Computed values

compound & system & theory & remark & Te 3d5/2 core-electron binding energy (CEBE) relative to vacuum after calibration to a single measured line [eV] \\
\hline
gaseous bis(tert-butyl)tellurium (Te(tBu)2) & Te atom (bonded to 2 C), isolated molecule & RPBE ΔSCF on r²SCAN+rVV10 geometries & its lab check passed, but lacked some of these elements; its calibration, in a metal, may not carry over & 578.58 \\